| Crystal | Symmetry | Case | Method | Remark | Result | experimental value |
|---|---|---|---|---|---|---|
| BaH2 | Pnma | Sr substituting for Ba, 1 in 8 | r2SCAN+D3(BJ) | - | calculated widest DOS gap near the Fermi level E$_{F}$ 3.227 eV; calculated energy of the lowest unoccupied state relative to the highest occupied state 3.227 eV | - |
| ScGa3O6 | Cm | neutral Ga vacancy (site 1 of 3), 30-atom cell | HSE06 hybrid DFT | - | calculated widest DOS gap near the Fermi level E$_{F}$ 1.976 eV; calculated energy of the lowest unoccupied state relative to the highest occupied state 1.268 eV; M$_{tot}$ per cell 3 μ_B; largest atomic spin magnetic moment 0.777 μ_B | - |
| In$_{2}$Ga$_{2}$SSe$_{3}$ | P3m1, No. 156 | Zn-for-Ga substitution (site 2 of 2), 1 out of 8 | HSE06 hybrid DFT | doubtful | calculated widest DOS gap near the Fermi level E$_{F}$ 0.939 eV; M$_{tot}$ per cell 0.500 μ_B; largest atomic spin magnetic moment 0.045 μ_B | - |
| Al$_{4}$PAs$_{3}$ | Amm2, No. 38 | neutral interstitial P, simulation box of 64 atoms | HSEsol | - | calculated widest DOS gap near the Fermi level E$_{F}$ 0.897 eV; calculated energy of the lowest unoccupied state relative to the highest occupied state 0.661 eV; M$_{tot}$ per cell 1 μ_B; largest atomic spin magnetic moment 0.134 μ_B | - |
| GeSi$_{3}$O$_{8}$ | C2, No. 5 | neutral antisite Ge on the Si sublattice (site 1 of 2), simulation box of 24 atoms | DFT-LDA | - | calculated widest DOS gap near the Fermi level E$_{F}$ 4.441 eV; calculated energy of the lowest unoccupied state relative to the highest occupied state 4.441 eV | - |
| SiGe | P63/mmc | neutral Ge-on-Si antisite, 32-atom cell | DFT-LDA | - | calculated widest DOS gap near the Fermi level E$_{F}$ 0.210 eV; calculated energy of the lowest unoccupied state relative to the highest occupied state 0.210 eV | Si0.5Ge0.5 (alloy, amorphous): optical gap = 1.43 eV (film, hydrogenated a-Si,Ge:H, about 50 at.% Ge, magnetron sputtered, Tauc plot) |
| willemite-II Si3N4 | I-43d | Ge substituting for Si, 1 in 12 | DFT (PBEsol) | - | calculated widest DOS gap near the Fermi level E$_{F}$ 3.679 eV; calculated energy of the lowest unoccupied state relative to the highest occupied state 3.679 eV | undoped Si3N4 (amorphous): band gap = 5.0 eV (approximate value) |
| rhombohedral FeF$_{3}$ | - | +1.5% biaxial strain in the (0001) plane | r2SCAN meta-GGA | - | calculated widest DOS gap near the Fermi level E$_{F}$ 3.116 eV; calculated energy of the lowest unoccupied state relative to the highest occupied state 3.116 eV | - |
| SnSi2N4 | P21/m | B substituting for Si (site 2 of 2), 1 in 8 | PBEsol+D3(BJ) | doubtful: the moment doesn't fit the electron count, so bands are partly filled on this k-mesh | calculated widest DOS gap near the Fermi level E$_{F}$ 2.079 eV; calculated energy of the lowest unoccupied state relative to the highest occupied state 0.000 eV | - |
| K$_{2}$PtF$_{6}$ | P$\bar{3}$, No. 147 | neutral H interstitial, simulation box of 27 atoms | r2SCAN meta-GGA | - | calculated widest DOS gap near the Fermi level E$_{F}$ 1.708 eV; calculated energy of the lowest unoccupied state relative to the highest occupied state 1.708 eV | - |
| CdSbS$_{2}$Br | C2/m, No. 12 | Bi-for-Cd substitution (next to 4 Br and 2 S), 1 out of 6 | r2SCAN meta-GGA | - | calculated widest DOS gap near the Fermi level E$_{F}$ 1.599 eV; calculated energy of the lowest unoccupied state relative to the highest occupied state 0.000 eV | - |
| K$_{3}$GaO$_{3}$ | C2/m, No. 12 | Sr-for-K substitution (6-fold site), 1 out of 12 | r2SCAN meta-GGA | - | calculated widest DOS gap near the Fermi level E$_{F}$ 3.081 eV; calculated energy of the lowest unoccupied state relative to the highest occupied state 0.000 eV | - |
| HfSnS2Se2 | P3m1 | I substituting for S (next to 3 Hf), 1 in 8 | PBE+D3(BJ) | - | calculated widest DOS gap near the Fermi level E$_{F}$ 0.489 eV; calculated energy of the lowest unoccupied state relative to the highest occupied state 0.000 eV | - |
| K$_{3}$TaNb$_{2}$O$_{9}$ | Amm2, No. 38 | neutral O vacancy (site 4 of 5), simulation box of 30 atoms | DFT (PBEsol) | - | calculated widest DOS gap near the Fermi level E$_{F}$ 1.929 eV; calculated energy of the lowest unoccupied state relative to the highest occupied state 0.000 eV | - |
| W2S3Se | P3m1 | Te substituting for S (site 3 of 3), 1 in 12 | DFT-LDA | - | calculated widest DOS gap near the Fermi level E$_{F}$ 0.621 eV; calculated energy of the lowest unoccupied state relative to the highest occupied state 0.621 eV | - |
| Cs$_{4}$ZnCl$_{6}$ | Im$\bar{3}$m, No. 229 | Br-for-Cl substitution, 1 out of 18 | HSE06 hybrid DFT | - | calculated widest DOS gap near the Fermi level E$_{F}$ 4.627 eV; calculated energy of the lowest unoccupied state relative to the highest occupied state 4.627 eV | - |